ordered Mg0.5Zn0.5Se (R-3m), (10-10) facet, 5.5 Å thick film | PBEsol+D3(BJ) | calculated bandgap energy: 1.01 eV
ordered MoPtS0.5Se2Te1.5 (Pm) | HSE06 | calculated bandgap energy: 0.00 eV
Na3Ag2Cl5 (Immm) | PBE0+D3(BJ) | calculated bandgap energy: 4.20 eV
Hf3S4Se2 (C2/m), two-dimensional (2D) nanosheet, 2-layer stack | HSE06@PBE | calculated bandgap energy: 1.53 eV
palladium, (001) facet, 11.7 Å thick film | vdW-DF-cx | calculated bandgap energy: 0.00 eV; vs measured: bulk Pd (Fm-3m): band gap 0 eV (a metal, no gap)
stibnite Sb2S3 (Pnma), sheet, 2 layers | LDA | calculated bandgap energy: 1.15 eV; vs measured: bulk Sb2S3 (orthorhombic, Pnma): band gap 1.72 eV (298 K, direct)
Mg4ZnO5 (C2/m), (100) surface, 4.3 Å film | r2SCAN | calculated bandgap energy: 0.78 eV
Ga2NAs (P3m1), (11-20) surface, 3.6 Å film | PBE | calculated bandgap energy: 1.99 eV
WMoGe2Si2 (C2/m), (110) surface, 9.1 Å film | PBE | calculated bandgap energy: 0.00 eV
ordered CdSe0.4Te0.6 (Cm), (010) facet, 4.6 Å thick film | PBE | calculated bandgap energy: 1.90 eV; vs measured: bulk CdSe0.4Te0.6 (alloy): band gap 1.32 eV (minimum of gap versus composition)
ordered CdAs1.5P0.5 (C2) | HSE06@PBE | calculated bandgap energy: 1.04 eV
TlGaSeTe (P63mc), sheet, 2 layers | PBE+D3+SOC | calculated bandgap energy: 0.00 eV